[DFT-r2SCAN] Sr2PtZn (space group P2_1/m): average distance from the Pt site to its 2 nearest neighbors = 2.574 Å